DFT results

ScAl2N3 [Cm], -1.2% uniaxial strain along [100] | SevenNet-0 (machine-learned potential) | E(ε) − E(0) 0.973 meV per atom | uniaxial tensile stress (negative in compression) -2.183 GPa
orthorhombic tridymite (SiO2) [C2221], +3% uniaxial strain along [010] | non-SCC DFTB (tight binding) | E(ε) − E(0) 3.280 meV per atom | uniaxial tensile stress (negative in compression) 2.731 GPa
ordered W0.25Mo0.75SSe [#156], -3% uniaxial strain along [11-20] | PET-MAD-S 1.6+D3(BJ) (machine-learned potential) | E(ε) − E(0) 11.09 meV per atom | uniaxial tensile stress (negative in compression) -6.276 GPa
bismuth oxyselenide [#139], -0.8% biaxial strain in the (110) plane | DFT-PBEsol | E(ε) − E(0) 1.448 meV per atom | direction-averaged in-plane stress σ_ip (positive for tension) -1.434 GPa
ordered Si0.5Ge0.5O2 [#14], +1.5% biaxial strain in the (001) plane | rigid-ion Morse (force field) | E(ε) − E(0) 5.358 meV per atom | direction-averaged in-plane stress σ_ip (positive for tension) 6.161 GPa
ScPb2NbO6 [#25], +1% uniaxial strain along [010] | DFT-r2SCAN | E(ε) − E(0) 0.679 meV per atom | uniaxial tensile stress (negative in compression) 1.696 GPa
ZnGaAlO4 [#160], +2.25% shear strain between [11-20] and [1-100] | DFT (LDA) | E(ε) − E(0) 0.758 meV per atom | τ 1.055 GPa
GeSb2Te4, sheet, +1% uniaxial strain in its plane, at right angles to a shortest lattice vector | PET-OMAD-S (machine-learned potential) | E(ε) − E(0) 0.361 meV per atom | σ_2D (uniaxial, tensile positive) 0.538 N/m